{"formula": "LiSc2Ti2N5", "sg": "P41", "xc": "GLLB-SC", "calculated Eg,dir − Eg (GLLB-SC) [eV]": 0.08}
{"formula": "LiFeAs2O7", "sg": "C2, no. 5", "xc": "r²SCAN+U", "formation energy [eV/atom]": -1.68}
{"formula": "Mg23OsMo8O48", "sg": "R3, no. 146", "xc": "HSE06", "calculated energy gap [eV]": 1.36}
{"formula": "Pd8CuAg5Hg2", "sg": "C2/m, no. 12", "xc": "r²SCAN-L", "cell volume per atom [Å³/atom]": 16.5}
{"formula": "LiTaO2", "sg": "R3m, no. 160", "xc": "PBEsol", "bulk modulus K [GPa]": 167}
{"formula": "MgHf4MoN6", "sg": "C2/m", "case": "interstitial H", "xc": "r²SCAN", "E_bind (single H interstitial) [eV]": -1.70, "ΔV_rel(H_i) [Å^3]": 3.8, "Δμ_tot of the cell upon incorporation of a single H atom [μB]": 0.00}
{"formula": "TmV17B36 (001) surface", "sg": "Cmmm, no. 65", "xc": "r²SCAN", "surface energy γ [J m-2]": 2.72}
{"formula": "Ni2AlTaO6", "sg": "R3, no. 146", "xc": "r²SCAN+U", "mass per unit volume [g/cm^3]": 6.93, "ΔE vs. competing phases [meV atom⁻¹]": 47}
{"formula": "Ag2GaBSe4", "sg": "I-4, no. 82", "xc": "HSE06", "cell volume per atom [Å³/atom]": 22.1}
{"formula": "Sr3Y8MnF32", "sg": "Pm", "xc": "r²SCAN0", "calculated energy gap [eV]": 8.80}
{"formula": "LiBa4BiTe3", "sg": "Pbcm, no. 57", "xc": "r²SCAN+rVV10", "mass per unit volume [g/cm^3]": 5.28, "ΔE vs. competing phases [meV atom⁻¹]": 32, "atomization energy per atom [eV/atom]": 3.99}
{"formula": "Sc2Zr3Ge5", "sg": "Cmcm, no. 63", "xc": "r²SCAN", "cell volume per atom [Å³/atom]": 18.9}
{"formula": "Li3Cd2NbO6", "sg": "Fddd, no. 70", "xc": "r²SCAN", "mass per unit volume [g/cm^3]": 5.57, "ΔE vs. competing phases [meV atom⁻¹]": 79, "atomization energy per atom [eV/atom]": 4.62}
{"formula": "TaMnAl6", "sg": "P4/mmm, no. 123", "xc": "r²SCAN", "formation energy [eV/atom]": -0.28}
{"formula": "TlSc8Se3S9", "sg": "P-3m1, no. 164", "xc": "r²SCAN", "formation energy [eV/atom]": -1.98}
{"formula": "InN (indium(III) nitride)", "sg": "Pm-3n, no. 223", "measured": "InN (phase not stated): band gap 0.7 eV (typical value)", "xc": "HSE06", "calculated energy gap [eV]": 0.97}
{"formula": "ThPa3NbV4Si3O28", "sg": "P1, no. 1", "xc": "r²SCAN", "bulk modulus K [GPa]": 68}
{"formula": "HfCoRu2Al2", "sg": "P-3m1, no. 164", "xc": "r²SCAN", "formation energy [eV/atom]": -0.68}
{"formula": "Hf3Te", "sg": "P4/nmm", "xc": "r²SCAN+rVV10", "magnetic moment [μB per atom]": 0.00}
{"formula": "orthorhombic inverse perovskite Sr3SiO", "xc": "r²SCAN", "magnetic moment [μB per atom]": 0.00}
{"formula": "RbNb3Mo2O14", "sg": "P-3m1, no. 164", "xc": "HSE06", "magnetic moment [μB per atom]": 0.00}
{"formula": "MgScCrS4", "sg": "Imma, no. 74", "xc": "r²SCAN", "site magnetic moment (max.) [μB]": 2.79, "magnetic polarization J [T]": 0.00, "energy advantage of parallel spin alignment over the best alternative arrangement [meV per magnetic atom]": -5}
{"formula": "BaSrLuH7", "sg": "C2/c, no. 15", "xc": "HSE06", "calculated direct gap Eg^dir [eV]": 3.00}
{"formula": "Ti8O13", "sg": "R-3", "xc": "r²SCAN+U", "mass per unit volume [g/cm^3]": 3.88, "ΔE vs. competing phases [meV atom⁻¹]": 36}
{"formula": "ZnSiN2", "sg": "Pmc21", "xc": "HSE06", "cell volume per atom [Å³/atom]": 10.3}
{"formula": "CaGeN2", "sg": "Pca2_1, no. 29", "xc": "HSE06", "cell volume per atom [Å³/atom]": 13.5}
{"formula": "Lu3ZnPO3F2", "sg": "R-3m, no. 166", "xc": "r²SCAN", "formation energy [eV/atom]": -3.29}
{"formula": "Mo2Te3Se", "sg": "P-6m2", "xc": "r²SCAN+rVV10", "mass per unit volume [g/cm^3]": 7.44, "ΔE vs. competing phases [meV atom⁻¹]": 23, "atomization energy per atom [eV/atom]": 4.10}
{"formula": "Sr3Ti2Ta2O12", "sg": "Pn-3m, no. 224", "xc": "HSE06", "cell volume per atom [Å³/atom]": 12.7}
{"formula": "VGeSi", "sg": "P3_212, no. 153", "xc": "r²SCAN", "mass per unit volume [g/cm^3]": 6.24, "ΔE vs. competing phases [meV atom⁻¹]": 109, "atomization energy per atom [eV/atom]": 4.65, "total density of states (TDOS) at EF [per eV per atom]": 0.45}
{"formula": "BaIn2Se4", "sg": "Pnma", "xc": "r²SCAN+rVV10", "bulk modulus K [GPa]": 59}
{"formula": "Rb2Zn3O4", "sg": "C2/c, no. 15", "xc": "HSE06", "calculated energy gap [eV]": 3.14}